Simulation summary

* In₅Mg₂Pd₃ (Cmc2₁, orthorhombic): DFT-r2SCAN palladium 4d occupation number per atom 9.4, mean energy of the filled palladium 4d states measured from the Fermi level -3.42 eV, indium 5s occupation number per atom 1.2, mean energy of the filled indium 5s states measured from the Fermi level -5.78 eV, indium 5p occupation number per atom 2.2, mean energy of the filled indium 5p states measured from the Fermi level -3.25 eV
* Cu₈In₃Mg (P3m1, trigonal): DFT-r2SCAN copper 3d occupation number per atom 9.8, mean energy of the filled copper 3d states measured from the Fermi level -3.10 eV, indium 5s occupation number per atom 1.2, mean energy of the filled indium 5s states measured from the Fermi level -6.13 eV, indium 5p occupation number per atom 2.7, mean energy of the filled indium 5p states measured from the Fermi level -3.70 eV